Formula; Space group; Case; Functional; Em for Cl vacancy migration (ML potential) [eV]
Hg2AsCl2; C2/m; ion: Cl, by: vacancy; the learned potential PET-MAD (on structures that it relaxed and DFT didn't); 0.04